Simulation summary

[HSE06+D3] Ga3AlSe2S2 in P3m1, +1.2% uniaxial strain along [1-100]: calculated band-gap energy = 2.10 eV